Compound; Space group; Theory; Remark; Formation energy [eV/atom]
tetragonal ZrK2Cl4Br2; I4/m; SevenNet-0 (machine-learned potential); -; -1.92
hexagonal AlZnTi; P63/mmc; PBEsol; -; -0.33
Sn4HfZr3S12; Pm; MS2; doubtful: it includes the strain energy of another functional's geometry; -1.19
tetragonal GaTi3; I4/mmm; PBEsol; -; -0.34
orthorhombic NiPt2Mn3Fe2; Amm2; PET-OMat-S (machine-learned potential); doubtful: it relaxed to a cell whose proportions differ from the given one's by over 8%; -0.09
monoclinic Ni8RhTi2; C2/m; PBEsol; -; -0.34
tetragonal PdNi4FeSb; P4/mmm; optPBE-vdW; doubtful: it includes the strain energy of another functional's geometry; -0.03
monoclinic LiSb3O8; C2/m; SevenNet-0 (machine-learned potential); -; -1.31
orthorhombic CdMg3CsAs3; Pmm2; r2SCAN; -; -0.72
tetragonal Al3Co4Nb; I4/mmm; r²SCAN+rVV10; -; -0.48
cubic PbCaK2Br6; Fm-3m; SCAN; -; -1.81
Zr2I5Br; Amm2; LDA; -; -1.43
wurtzite-stannite HgAg2GeS4; -; WC; doubtful: it includes the strain energy of another functional's geometry; -0.31
NiAg2CuIn2; P3m1; SOGGA; -; 0.00
cubic BiPdEr; F-43m; PBEsol; -; -0.89
tetragonal WP; I41md; MS1; -; -0.24